Formula & Space group & System & Method & Remark & Result \\
\hline
diffusion of the pair of substitutional Si and a vacancy on Al sites along the Σ5 (310)[001] symmetric tilt grain boundary in L12 Al3Sc & - & - & r2SCAN meta-GGA & not checked against measurements & segregation energy relative to the same defect in bulk Al$_{3}$Sc (negative = favourable) -1.62 eV \\
amorphous indium gallium zinc oxide with an atomic ratio of In:Ga:Zn = 1:4:1 & - & Ga atom (bonded to 4 O at 1.82 to 1.89 Å) (the lower in coupling of 2 such), defect-free, melt-quenched sample 6 & LAK on r²SCAN geometries & such values missed their lab check; a learned potential made the glass & gallium-71 quadrupolar coupling C_Q -21.6 MHz \\
baddeleyite-type hafnium oxide & - & complex of an yttrium atom occupying a hafnium lattice site and an oxygen monovacancy (Y$_{\mathrm{Hf}}$–V$_{\mathrm{O}}$), charge -1, on the O site with 3 Hf at 2.04 to 2.14 Å, atom: Y with 6 O at 2.16 to 2.40 Å, part of the defect & r2SCAN meta-GGA & the vacancy's electrons may be shared out unevenly & ground-state Bader charge of Y 2.10 e \\
bare (111)-oriented iridium surface & - & C atom (in C7H9Ru; bonded to H, 2 C and Ru; one of 4 alike) of the adsorbed product of the step Ru(EtCp)2 → Ru(EtCp)* + EtCp*, at a coverage of 0.98/nm² & PBEsol ΔSCF on r²SCAN+rVV10 geometries & not checked against measurements; the product may have lower forms & core-level C 1s binding-energy shift (relative to C bonded to H, 2 C and Ru in gaseous Ru(EtCp)2, the lower in binding energy of 2 such, after adding the adsorbate-free surface's work function) 0.21 eV \\
wurtzite GaN & P63mc & Li on Ga's site next to Zn on Ga's site, net spin 2 μB at charge -1 and 1 μB at charge -2 & HSE06 hybrid DFT & the pair isn't bound at some charges; such energies were too low in their lab check & vertical emission energy for radiative capture of an electron by the defect in charge state -1 1.43 eV; vertical photoionization energy for hole emission from charge state -1 1.78 eV \\
gas-phase ion-pair formation e⁻ + SnMe3(GeH3) → SnMe3⁺ + GeH3⁻ + e⁻ & - & - & CCSD(T)//ωB97X-D3(BJ) & not checked against measurements & minimum energy thermochemically required for the reaction at 0 K 7.58 eV \\
N on Si's site with added H near the interface of Si4O5N2 on Si(001) & - & 2.1 Å into the Si from interface 1 & TASK & one site in one model; one charge is only metastable; the passivant doesn't stay bonded at the defect; includes a wider rearrangement of the stack; the same calculation in HSE06 missed its lab check & (+1/0) charge transition level above the Si VBM -1.12 eV \\
CdSe & F-43m & coherent twin boundary on (111), a rotation twin & HSE06 on r²SCAN geometries & - & electron potential-energy step across the fault, towards the cation face 0.028 eV \\
amorphous indium gallium zinc oxide with an atomic ratio of In:Ga:Zn = 3:1:1 & - & O atom (bonded to 4 In; 3.61 Å from the defect) at an O vacancy (charge 0; the missing O was bonded to 3 In; nearest metals In at 1.7 Å, In at 1.9 Å, In at 2.0 Å, In at 3.6 Å and Zn at 3.7 Å) & r2SCAN meta-GGA & not checked against measurements; a learned potential made the glass; with the core hole its sign may differ & O 1s BE shift (initial state only) vs. mean O BE of the defect-free film 0.18 eV; initial-state O 1s core-level binding energy shift relative to the same atom in the defect-free structure -0.11 eV \\
Ru (ruthenium) & P6$_{3}$/mmc, No. 194 & cleavage fracture on a (0001) plane decorated with Zr_Ru substitutional defects, 1 Zr per 4 primitive in-plane unit cells (planar density 3.95 × 10¹⁴ cm⁻²), electrically neutral cell, fracture plane between layers 2.13 Å apart, Zr inside the crystal before fracture & r2SCAN meta-GGA & - & Zr Bader charge 1.57 e; minimum Zr-Ru distance 2.704 Å; expansion perpendicular to the sheet 0.13 Å \\
post-reaction complex of the ligand exchange In(CH$_{3}$)F$_{2}$ + Al(CH$_{3}$)$_{3}$ → In(CH$_{3}$)$_{2}$F + Al(CH$_{3}$)$_{2}$F in the gas phase & - & multiplicity: singlet & PBE0-D3(BJ)//ωB97X-D3(BJ) & not checked against measurements & ΔH(298 K) relative to separated reactants -315.3 kJ/mol \\
hydrogen loss from adsorbed CH$_{3}$CH$_{2}$I (CH$_{3}$CH$_{2}$I* → CH$_{3}$CHI* + H*) on the Rh(111) slab carrying 1.9 preadsorbed C5H4Me groups per nm² & - & surface cell area 1.57 nm² & harmonic transition-state theory on r²SCAN+rVV10//rev-vdW-DF2 & the same calculation in rev-vdW-DF2 missed its lab check on clean surfaces' barriers; any barrier to entering the layer is left out; only an estimate, as no saddle converged; the slab's lower magnetic state isn't used; further bonds break past the saddle & log10(s$_{r}$) at 300 °C, with s$_{r}$ the reactive sticking coefficient without blocking by the layer 0.0 \\
HfO$_{2}$ on Si(001) with an interfacial SiO$_{2}$ layer & - & Si atom (bonded to 4 O at 1.61 to 1.64 Å; bonded to the added O; 2.6 Å into the amorphous SiO2 from the Si/SiO2 interface at the channel's upper face) at interstitial O (charge 0; 1.4 Å into the amorphous SiO2 from the Si/SiO2 interface at the channel's upper face) in a stack & r²SCAN ΔSCF on HSE06 geometries & atoms' shifts narrowly missed their lab check; one small model of the interface; atoms move off their sites; the frozen core made Si's shifts 12% too large in test molecules & defect-induced shift in the Si 2p binding energy of the same atom -0.08 eV \\
bare α-Al2O3(1-102) & - & ordered monolayer of the phosphonic acid C8H19O3P (R-PO(OH)2 → RPO3H* + H*, R = octyl, H* on a surface anion), 4.11 molecules per nm², 1 per cell & optB88-vdW on rev-vdW-DF2 geometries & this kind of calculation missed its lab check; such changes were mostly too negative & work function shift ΔΦ on coating (vacuum-level step, excluding band bending) -1.17 eV \\
low-cristobalite SiO$_{2}$(101) (single-silanol coverage: 4.9 nm⁻²) & - & band of the rock of CH3 bonded to Si (mixed with the antisymmetric Si-C stretch of CH3 bonded to Si; the 2nd highest in wavenumber of 3 such; 2 modes per cell) at the reacting site before the step O-SiMe3* + InMe3 → O-InMe2* + SiMe4 (earlier: SiMe3(NMe2) binds at O-H and loses NMe2 as HNMe2), cell area 1.6 nm² & GGA-PBEsol & such values missed their lab check in r2SCAN+rVV10 & intensity-weighted mean harmonic frequency 740 cm^-1 \\
HCN adsorbed on Al-terminated Ni2Al3(10-11) & - & - & RPBE//rev-vdW-DF2 & the same calculation in rev-vdW-DF2 missed its lab check on binding energies & harmonic Gibbs free energy of adsorption at 10 Pa and 200 °C -0.47 eV; harmonic Gibbs free energy of adsorption at 10 Pa and 300 °C -0.20 eV; harmonic Gibbs free energy of adsorption at 10 Pa and 400 °C 0.06 eV \\
amorphous In-Ga-Zn oxide (In:Ga:Zn = 2:1:2) & - & O atom (bonded to 2 In and 2 Zn at 2.06 to 2.20 Å), defect-free, quenched sample 5 & r²SCAN with semicore states & such values missed their lab check; a learned potential made the glass & nuclear quadrupole coupling constant C_Q of ¹⁷O 3.16 MHz \\
amorphous indium gallium zinc oxide with an atomic ratio of In:Ga:Zn = 4:1:1 & - & In atom (bonded to 6 O; 2.47 Å from the defect) at an O vacancy (charge +2; the missing O was bonded to 4 In; nearest metals In at 2.0 Å, In at 2.3 Å, In at 2.5 Å, In at 2.6 Å and In at 3.1 Å) & LAK on r²SCAN geometries & such values missed their lab check, which had only other elements; a learned potential made the glass; includes a lasting rearrangement of the glass & C_Q (e²qQ/h) of ¹¹⁵In 298 MHz \\
interstitial Cl near the interface of amorphous Al2O3 on amorphous InGa3Zn2O8 & - & 1.3 Å into the amorphous InGa3Zn2O8 from interface 2, bonded to 1 Ga + 1 In + 1 Zn at charge +1, bonded to 1 Ga + 1 Zn at charge -1 & r2SCAN meta-GGA & one site in one model; shallow levels aren't counted; includes a wider rearrangement of the stack; the defect moves or rebonds away from this site & stable defect charge at E$_{F}$ − E$_{V}$ = 0, with E$_{V}$ that of a-InGa$_{3}$Zn$_{2}$O$_{8}$ 1 e; q(E$_{F}$ = E$_{CBM}$), a-InGa$_{3}$Zn$_{2}$O$_{8}$ -1 e \\
m-Hf$_{0.5}$Zr$_{0.5}$O$_{2}$ ($\bar{1}$11) slab in vacuum (P21/c, 6 cation layers) & - & Hf and Zr in alternate planes, bare, doped with 1 Ta for Hf and 1 N for O per 44 Å² cell, dopants in the second cation layer & r²SCAN on r²SCAN+rVV10 geometries & not checked against measurements & Ta incorporation energy (source: monoclinic TaON, sink: monoclinic HfO$_{2}$) 0.285 eV per Ta; change in vacuum-level offset upon doping (face nearer the dopants minus far face) 0.10 eV \\
7.6×10²⁰ cm⁻³ Zn-doped SiC (polytype 3C, F-43m, C-site dopant fraction 1.56%) & - & periodic neutral impurities, r2SCAN lattice of the undoped host, spin-orbit coupling neglected & r2SCAN meta-GGA & not checked against measurements; one dopant per cell can't show mixed charge states & host-band free-carrier density normalised to the dopant density 0.00 \\
β-Si$_{3}$N$_{4}$(0001) with 6.0 NH$_{2}$/nm² and 6.0 NH/nm² & - & band of the symmetric N-H stretch of weakly hydrogen-bonded NH2 bonded to Si (5 modes per cell) at the reacting site before the step N-MoF5* + NH3 → N-MoF4(NH2)* + HF (earlier: MoF6 binds at N-H and loses F as HF; one surface proton had also moved), cell area 1.5 nm² & GGA-PBEsol & not checked against measurements & infrared intensity per cell for polarization perpendicular to the surface 23 km/mol \\
4-atom silver cluster on oxygen-covered Mo(110) (1/2 monolayer, three-fold hollows, 2×1) & - & lowest-energy structure found, unreacted with the surface & GGA-PBEsol & the same calculation in r2SCAN+rVV10 missed its lab check; a larger cell may hold a lower, longer shape & energy per atom to break the cluster up completely into isolated adatoms on the surface 0.07 eV; E_(N−1) + E$_{1}$ − E$_{N}$ (adsorbed clusters and isolated adatom) -0.33 eV; energy per atom relative to the bulk metal 0.68 eV; mean adsorption energy per atom relative to free atoms (positive = exothermic) 2.40 eV \\
amorphous Ga-Zn oxide (Ga:Zn = 1:2) & - & hydroxyl's O at interstitial H (charge +1) & r2SCAN meta-GGA & such values missed their lab check; a learned potential made the glass; most sites include a lasting rearrangement of the glass & ⟨abs(C_Q)⟩ of ¹⁷O over 3 sites bonded to 2 Zn 6.58 MHz; ⟨abs(C_Q)⟩ of ¹⁷O over 9 sites bonded to 3 Zn 5.40 MHz \\
Ge(100)-p(2×2) + 6.3 S/nm², adsorbed on the bare buckled-dimer surface & - & reaction 1/2 S2(g) → S(surface), 1.28 nm² surface cell & HSE06//r²SCAN+rVV10 & r2SCAN+rVV10 missed its lab check on metals; a rebuilt layer, which a real surface needn't reach & integral reaction energy at this coverage, averaged from zero coverage -1.68 eV; mean ΔE$_{rxn}$ from 3.1 nm⁻² up to this coverage -1.76 eV \\
amorphous In-Ga-Zn oxide (In:Ga:Zn = 3:2:1) & - & In atom (neighbours O at 2.10, 2.12, 2.14, 2.15 and 2.18 Å; nearest metal Zn at 3.10 Å; 4.58 Å from the defect) at an O vacancy with one H 3.3 Å away (charge 0; as H on metal; the missing O was bonded to 1 Ga and 3 Zn; the metals nearest to the vacant site are Ga at 1.7 Å, In at 1.9 Å, Zn at 2.2 Å, Ga at 3.3 Å and In at 3.8 Å) & LAK on r²SCAN geometries & a learned potential made the glass; this form is never the stable one in HSE06 & integrated s spin density within the atom's PAW sphere 0.002 electrons; n$_{p}$↑ − n$_{p}$↓ within the atomic PAW sphere 0.002 electrons; local d spin magnetization in the PAW sphere 0.001 electrons \\
tetragonal rutile tin dioxide & - & carbon atom occupying an oxygen lattice site (C$_{\mathrm{O}}$), orientation-averaged, 1E20 defects/cm3, defect charge -1 e, 1 unpaired e⁻, free-carrier scattering not included & HSE06 (partly with r²SCAN force constants) + T-matrix and Boltzmann transport & the same calculation in r2SCAN missed its lab check on dopants that give free carriers; the defect's scattering is probably a little low; leaves out scattering by the defect's spin or reorientation & suppression of the phonon thermal conductivity at 300 K 9.2 %; defect-induced thermal resistivity at 300 K 2.1 m K/kW \\
amorphous Ta$_{2}$O$_{5}$ layer between (001)-oriented TiN electrodes with an additional 5.2 oxygen atoms per square nanometre & - & Ti atom (bonded to 6 N at 1.77 to 2.42 Å; bonded to the added N; 0.3 Å outside the electrode's outer plane) at N on O's site (2.0 Å into the amorphous Ta2O5 from the electrode's outer plane) in a stack & r2SCAN meta-GGA & one small model of the interface & ground-state Bader charge of Ti 1.99 e \\
gallium antimonide-I & - & nickel atom occupying a gallium lattice site (Ni$_{\mathrm{Ga}}$), N↑ − N↓ equivalent to 2 μB at q = -1 and 1 μB at q = -2 & DD-r²SCAN & from an extrapolated curve; such barriers missed their lab check, and real ones can be far lower & classical barrier for hole capture at charge state -2 (configuration-coordinate diagram) 0.85 eV \\
HfZrO$_{4}$ (HZO) & Pc, No. 7 & iron atom occupying a hafnium lattice site (Fe$_{\mathrm{Hf}}$), N↑ − N↓ equivalent to 5 μB at q = -1 and 4 μB at q = -2 & HISS & the host also self-traps holes; such barriers missed their lab check, and real ones can be far lower & classical barrier for hole capture at charge state -2 (configuration-coordinate diagram) 1.72 eV; Marcus barrier for valence-band hole capture by the -2 charge state 1.50 eV \\
α-tellurium dioxide & - & silver interstitial (Ag$_{\mathrm{i}}$) & r²SCAN with HSE06 band edges & a lower state may be missing & 0–0 transition energy for electron capture starting from charge state +2 3.37 eV; Franck–Condon relaxation energy on electron trapping by the +2 charge state 1.09 eV; mean phonon energy E$_{ph}$ for capture of an electron by the +2 charge state 45 meV; classical energy barrier to non-radiative electron capture by the defect in charge state +2 1.20 eV; photoluminescence linewidth at 300 K for recombination of a conduction-band electron with the defect in charge state +2 0.62 eV \\
amorphous In-Ga oxide (In:Ga = 1:5) & - & O atom (bonded to 3 Ga at 1.81 to 1.93 Å), defect-free, quenched sample 4 & r²SCAN with semicore states & such values missed their lab check; a learned potential made the glass & nuclear quadrupole coupling constant C_Q of ¹⁷O 4.27 MHz \\